{"compound": "AgLiNaSb", "space_group": "F-43m", "method": "B1WC", "theoretical band gap [eV]": 0.78}
{"compound": "InO6SbTe", "space_group": "P312", "method": "MACE-MPA-0 (machine-learned potential)", "elastic constant C44 [GPa]": 20.59, "Poisson's ratio (Hill average)": 0.311, "longitudinal speed of sound in a polycrystal [km/s]": 4.618, "transverse speed of sound in a polycrystal [km/s]": 2.420, "elastic Debye temperature [K]": 316.0}
{"compound": "1T-NbSe2", "method": "rev-vdW-DF2", "density of states within about 0.4 eV of the Fermi level [states/eV per atom]": 0.558}
{"compound": "AlC2Ti5", "space_group": "P-6m2", "method": "PET-OMAD-S (machine-learned potential)", "elastic constant C44 [GPa]": 63.24, "Poisson's ratio (Hill average)": 0.244, "longitudinal speed of sound in a polycrystal [km/s]": 7.268, "transverse speed of sound in a polycrystal [km/s]": 4.228, "elastic Debye temperature [K]": 583.1}
{"compound": "Al2Ga4PSb5", "space_group": "P3m1", "method": "DFT (PBEsol)", "formation energy [eV per atom]": -0.13}
{"compound": "Al2CdSe6Zn2", "space_group": "P1", "method": "DFT-LDA", "remark": "doubtful: it includes the strain energy of another functional's geometry", "energy of mixing from Zn3Al2Se6 and Cd3Al2Se6 in the R3 structure [meV/atom]": 0.892}
{"compound": "ZnCd2HgS4", "space_group": "P-42m", "method": "DFT-LDA", "lowest optical phonon at the zone centre (negative if imaginary) [cm⁻¹]": 30.93}
{"compound": "AgAlHfNi", "space_group": "P63mc", "method": "r²SCAN+SOC", "theoretical band gap [eV]": 0.00}
{"compound": "RhSi2", "space_group": "Fm-3m", "method": "PET-OMat-S (machine-learned potential)", "remark": "without LO-TO splitting", "highest zone-center phonon frequency [cm⁻¹]": 266}
{"compound": "Co4CuNb3", "space_group": "I4/mmm", "system": "constrained to the Nb3Ru4Cu lattice", "method": "DFT (PBEsol)", "net magnetic moment [μB per atom]": 0.52}
{"compound": "HfInIrRu", "space_group": "F-43m", "method": "r²SCAN+rVV10", "density of states within about 0.2 eV of the Fermi level [states/eV per atom]": 0.108}
{"compound": "As3La4Pt4Sb", "space_group": "Imm2", "method": "DFT (PBEsol)", "lowest optical phonon at the zone centre (negative if imaginary) [cm⁻¹]": -45.32}